Computed values

With DFT-r2SCAN, we obtain for Cs4Sn4Br5Cl7 [Pm] a max. Γ phonon freq. (computed cell) of 268.8 cm⁻¹.
With PBEsol+DMFT, we obtain for Ni3Sn [P63/mmc] a largest persistent d-electron local moment in the paramagnet of 0.086 μ_B, a largest instantaneous d-shell magnetic moment of 0.984 μ_B and a mass enhancement m*/m of 1.507.
Calculations on Cd2Zn3S5 [I-4m2] with DFT-PBEsol (remark: without LO-TO splitting) yield a top zone-centre optical mode of 319 cm⁻¹.
Calculations on V4InZnC2 [P-6m2] with DFT-r2SCAN yield a computed energy gap of 0.00 eV.
Calculations on CuIn2 [P4/nmm] with DFT-HSE06 (remark: doubtful) yield an electronic density of states near the Fermi level (within about 0.2 eV) of 0.307 states/eV per atom.
With DFT-r2SCAN, we obtain for HfMoSn2S8 [C2/m] (+0.75% biaxial strain in the (010) plane) (remark: without LO-TO splitting) a top zone-centre optical mode of 338 cm⁻¹.
Calculations on SrCa2N2 [P-3m1] with DFT-PBEsol yield an electron band mass of 0.26 mₑ.
Calculations on Co2PtNi2 [C2/m] with SevenNet-0 (machine-learned potential) yield a cell volume per atom of 11.9 A^3/atom.